DFT results

When the (100) facet of Pd2HfSi2 (I4/mmm) (t_film = 5.8 Å) is calculated with r²SCAN, the workfunction is 4.59 eV.

We ran HSE06 on the (110) facet of Mg2Ba3 (P4/mmm) (t_film = 12.1 Å) and found that its workfunction is 2.42 eV.